First-principles data

Task: estimate the HSE result for the neutral point defect V(Ta) in a sheet of Ag1 Nb1 S4 Ta1 (28-atom cell).
Answer: density of states within about 0.4 eV of the Fermi level 0.358 states/eV per atom

Task: estimate the GGA-PBEsol result for Cu1 La3 (Pnma).
Answer: density of states within about 0.4 eV of the Fermi level 1.314 states/eV per atom

Q: What does HISS give for In substituting for Ga in Mg6ZnGa (Amm2) (1 in 8)?
A: The density of states within about 0.4 eV of the Fermi level is 0.323 states/eV per atom.

Q: What does DFT-LDA give for the (010) surface of Ge1 Mg2 O6 Si1 (P21/c) (10.1 Å film)?
A: The electron affinity is 3.78 eV.

Task: estimate the PBEsol+DMFT result for Rh substituting for Be in BeO (P42/mnm) (1 in 16).
Answer: largest lasting moment of a d shell in the paramagnet 2.582 μB and largest instantaneous moment of a d shell 2.650 μB

Task: estimate the GGA-PBEsol result for Sr7Ca3 (P-1).
Answer: lattice constant a 5.763 Å, lattice constant b 8.178 Å and lattice constant c 10.84 Å

Task: estimate the r²SCAN result for the (101) surface of Ga4 Hf1 V2 (I4/mmm) (12.0 Å film).
Answer: surface energy 1.60 J/m2

Task: estimate the DFT-LDA result for the point defect Te(As) in Al2 As1 In2 P3 (Fmm2) (1 in 4) (remark: doubtful: it includes the strain energy of another functional's geometry).
Answer: substitution energy 1.00 eV

Q: What does r2SCAN+SOC give for the (001) surface of Mo3 Ta2 (P4/mmm) (8.0 Å film)?
A: The work function is 3.77 eV.

Task: estimate the r²SCAN result for the (10-10) surface of BaMg2 (P63/mmc) (11.3 Å film).
Answer: density of states within about 0.2 eV of the Fermi level 0.910 states/eV per atom

Q: What does HSE06@PBE give for Cd1 Hg1 Te3 Zn1 (P3m1)?
A: The calculated smallest direct gap is 0.850 eV.

Task: estimate the HSE result for a sheet of BiSb2GaTe6 (P1) (1 layer) (remark: doubtful: this k-mesh is coarse for a metal).
Answer: electron affinity 4.42 eV

Task: estimate the DFT-LDA result for a sheet of In1 Te1.
Answer: electron affinity 4.40 eV

Q: What does r²SCAN give for a neutral Sr-on-Nb antisite in Sr2CoNbO6 (Fm-3m) (40-atom cell)?
A: The mean outward shift of the defect site's first shell of neighbours is 0.255 Å and the largest shift of a host atom is 0.475 Å.

Q: What does MACE-MPA-0 (machine-learned potential) give for Ag1 In4 (I4/mmm)?
A: The energy of formation is 0.00 eV/atom.

Q: What does HSE give for the neutral point defect V(Te) (site 1 of 2) in Cr1 Cs1 Te2 (R3m) (28-atom cell)?
A: The calculated widest gap near the Fermi level is 0.555 eV, the calculated gap between filled and empty levels is 0.000 eV, the net spin moment of the cell is 23 μB and the largest spin moment on one atom is 3.717 μB.

Q: What does GGA-PBEsol give for the point defect N(O) in Bi1 La3 O1 (R-3m) (1 in 9)?
A: The density of states within about 0.4 eV of the Fermi level is 1.020 states/eV per atom.

Task: estimate the r2SCAN+SOC result for the neutral point defect Zn(Au) (5-fold site) in Au4 Ca3 Zn7 (P-1) (28-atom cell).
Answer: density of states within about 0.4 eV of the Fermi level 0.387 states/eV per atom

Task: estimate the SevenNet-0 (machine-learned potential) result for Ba1 Fe1 P2 Rh1 (I-4m2).
Answer: shear modulus (Hill average) 24.28 GPa, Young's modulus (Hill average) 64.82 GPa, elastic constant C11 116.6 GPa, elastic constant C12 53.33 GPa, elastic constant C13 45.06 GPa and elastic constant C33 81.05 GPa

Task: estimate the r2SCAN+rVV10 result for Al10 Ba7 (R-3m).
Answer: density of states within about 0.4 eV of the Fermi level 0.429 states/eV per atom

Task: estimate the r²SCAN result for Ti4CrCN4 (C2/m) (remark: not the ground state).
Answer: lattice constant a 9.920 Å, lattice constant b 2.995 Å and lattice constant c 7.330 Å

Task: estimate the HSEsol result for the (100) surface of Ag1 Ga2 Rh2 (P4/mbm) (7.1 Å film).
Answer: calculated band gap 0.00 eV

Q: What does DFT-LDA give for the point defect Mo(Fe) (next to 4 Fe and 8 Ni) in Fe5 Ni2 Pd1 Pt2 (P4mm) (20% Mo) (remark: doubtful)?
A: The density of states within about 0.4 eV of the Fermi level is 0.968 states/eV per atom, the spin polarisation near the Fermi level is -9.93 %, the net spin moment of the cell is 0.402 μB and the largest spin moment on one atom is 2.847 μB.

Task: estimate the HSE result for γ-Ti3O5 (remark: doubtful: a missing or small moment may come from starting with too little spin, or none).
Answer: density of states within about 0.4 eV of the Fermi level 0.109 states/eV per atom

Task: estimate the HSE result for Au1 Sb1 Sr2 (Fm-3m).
Answer: calculated band gap 0.88 eV

Q: What does r²SCAN give for Cs2 Rh2 S1 Se3 (Cm)?
A: The calculated band gap is 1.11 eV.

Q: What does PET-OMAD-S (machine-learned potential) give for the (10-11) surface of Ag3 In3 Mg1 (R-3) (12.7 Å film)?
A: The surface energy is 0.79 J/m2.

Task: estimate the r²SCAN result for the (100) surface of Rh1 Sc1 Si3 (Cmmm) (7.8 Å film).
Answer: density of states within about 0.2 eV of the Fermi level 0.457 states/eV per atom

Q: What does MS1 give for the neutral point defect Vac(Cl) (next to 2 Mg and 1 V) in Cl6 Mg1 V2 (C2/m) (27-atom cell, from the pure elements) (remark: not the ground state; doubtful: it includes the strain energy of another functional's geometry)?
A: The defect formation energy is 4.18 eV.

Task: estimate the GGA-PBEsol result for the neutral point defect S(i) in S8 Sc6 Zr1 (Fm-3m) (30-atom cell).
Answer: density of states within about 0.4 eV of the Fermi level 0.432 states/eV per atom

Q: What does HSE06+D3 give for a sheet of CuAsF5 (C2/c) (2 layers) (remark: not the ground state)?
A: The ionization energy is 9.49 eV.

Q: What does r2SCAN+SOC give for the neutral point defect V(La) (next to 4 Cl and 2 In) in Cl5 In1 La4 (C2/m) (30-atom cell, from the pure elements) (remark: doubtful: it includes the strain energy of another functional's geometry)?
A: The defect formation energy is 1.25 eV.